{"formula": "VSn2S6", "sg": "C2/m, #12", "case": "two-dimensional crystal, 2 layers", "xc": "PBE+D3(BJ)", "remark": "doubtful", "density of states within about 0.2 eV of the Fermi level [states/eV per atom]": 0.243, "spin polarisation near the Fermi level [%]": 88.83}
{"formula": "InAlPAs", "sg": "P3m1, #156", "case": "neutral Al antisite on the In site (site 3 of 3), 36-atom cell", "xc": "DFT-r2SCAN", "mean outward shift of the defect site's first shell of neighbours [Å]": -0.147, "largest shift of a host atom [Å]": 0.167}
{"formula": "SnPt2Se6", "sg": "C2/m, #12", "xc": "vdW-DF-cx", "remark": "doubtful: the average over energy may be far from the value at the Fermi level itself, and can even change the other way", "density of states within about 0.4 eV of the Fermi level [states/eV per atom]": 0.067}
{"formula": "strontium dibromide(100) surface", "sg": "Pnma, #62", "case": "11.5 Å film", "xc": "DFT-PBE", "mean distance to the nearest neighbour [Å]": 3.097, "distance between the film's outermost nuclei [Å]": 8.860, "shortest distance between two atoms [Å]": 3.042}